The band of the O-H stretch of hydrogen-bonded OH bonded to Si (one mode per cell) at the reacting site after the step O-H* + O-Si(nPr)Cl2* → (O)2Si(nPr)Cl* + HCl (earlier: Si(nPr)Cl3 binds at O-H and loses Cl as HCl) on amorphous SiO2 with 4.1 OH/nm² (cell covering 1.5 square nanometres) was studied in rev-vdW-DF2 (remark: not checked against measurements; one small patch, and a learned potential made the glass; the product may have lower forms), where its per-cell infrared absorption intensity for light polarized normal to the surface equals 6.9 km/mol.